DFT results

[r²SCAN] amorphous Ga-Zn-O with Ga:Zn = 1:2, Ga atom (bonded to 5 O; 2.43 Å from the defect) at interstitial H (charge -1; as a hydroxyl; nearest metals Ga at 2.4 Å, Zn at 2.5 Å, Zn at 2.5 Å, Zn at 2.6 Å and Zn at 3.0 Å) (remark: not checked against measurements; a learned potential made the glass; it may ionize in a larger cell; metals trap two of the electrons, and in HSE06 such forms are almost never as stable as charge +1; without the cell's charged background, about 0.2 eV higher per unit of positive charge; with the core hole its sign may differ): initial-state contribution to the Ga 1s binding energy shift from the average over Ga atoms in the defect-free film = 0.20 eV, initial-state Ga 1s core-level binding energy shift relative to the same atom in the defect-free structure = -0.25 eV
[r²SCAN] amorphous Ga-Zn-O with Ga:Zn = 5:1, Ga atom (neighbours O at 1.84, 1.86, 1.89, 1.96 and 2.06 Å; nearest metal Ga at 2.84 Å; 2.56 Å from the defect) at an O vacancy (charge +2; the missing O was bonded to 3 Ga; nearest metals Ga at 2.3 Å, Ga at 2.3 Å, Ga at 2.6 Å, Ga at 2.8 Å and Ga at 3.5 Å) (remark: not checked against measurements; a learned potential made the glass; without the cell's charged background, about 0.2 eV higher per unit of positive charge; with the core hole its sign may differ): initial-state contribution to the Ga 1s binding energy shift from the average over Ga atoms in the defect-free film = -0.21 eV, initial-state Ga 1s core-level binding energy shift relative to the same atom in the defect-free structure = -0.34 eV